Q: What does mBJ give for Zn5MgS3Se3 (space group No. 156) (at the lattice parameters of CdZn5S3Se3)?
A: The calculated minimum direct band gap is 2.924 eV.

Task: estimate the HSE06 hybrid DFT result for Zn4Te3Se (space group Amm2).
Answer: calculated minimum direct band gap 1.846 eV

Task: estimate the r²SCAN+SOC result for ScLa3S6 (space group No. 156).
Answer: calculated minimum direct band gap 2.187 eV

Task: estimate the revPBE0 result for Zn3Mg4O7 (space group No. 139) ((001)-plane biaxial strain: -3%).
Answer: calculated minimum direct band gap 5.396 eV